Computed values

When HfSiC2 [P3m1] (-2% uniaxial strain along [0001]) is calculated with DFT-PBEsol, the directionally averaged hole effective mass (harmonic mean) is 2.102 m₀, the energy difference ΔE with respect to the unstrained lattice is 2.378 meV per atom and the uniaxial normal stress (compression negative) is -2.752 GPa.
When tetragonal LiLaTi$_{2}$O$_{6}$ [I$\bar{4}$2m] (at a pressure of 9 GPa) is calculated with mBJ, the directionally averaged hole effective mass (harmonic mean) is 3.089 m₀.
We ran PW91 on rhombohedral ordered AlAs$_{0.5}$Sb$_{0.5}$ [R3m] and found that its directionally averaged hole effective mass (harmonic mean) is 0.178 m₀.
We ran PBE+D4 on CuAlCl4 [P2/m] (remark: doubtful) and found that its directionally averaged hole effective mass (harmonic mean) is 4.331 m₀.
When orthorhombic GeO$_{2}$ [C222$_{1}$] is calculated with DFT-PBEsol (remark: doubtful), the directionally averaged hole effective mass (harmonic mean) is 4.197 m₀.
When Al2BN3 [P63mc] is calculated with BLYP, the directionally averaged hole effective mass (harmonic mean) is 0.738 m₀.
We ran SCAN on tetragonal LiAsO$_{2}$ [P4mm] and found that its directionally averaged hole effective mass (harmonic mean) is 0.955 m₀.
When trigonal In$_{3}$AlGa$_{2}$P$_{6}$ [P31m] is calculated with PBE+D4, the directionally averaged hole effective mass (harmonic mean) is 0.245 m₀.